DFT results

According to transition-state theory on HSE06-D3(BJ)//r2SCAN+rVV10, the reaction O-H* + O-SiH3* → (O)2SiH2* + H2 (later ligand exchange; following O-H* + SiH3(NiPr2) → O-SiH3* + HNiPr2; the grafted Si is bonded to one O of the surface) on α-cristobalite SiO2(101) with 4.9 single silanols per nm² (1.63 nm² cell) (remark: r2SCAN+rVV10 missed its lab check on barriers) has a decimal log of the per-second rate constant for surmounting the reaction barrier at 100 °C of -10.8, a decimal log of the per-second rate constant for surmounting the reaction barrier at 200 °C of -6.2, a decimal log of the per-second rate constant for surmounting the reaction barrier at 300 °C of -3.1 and a decimal log of the per-second rate constant for surmounting the reaction barrier at 400 °C of -1.0.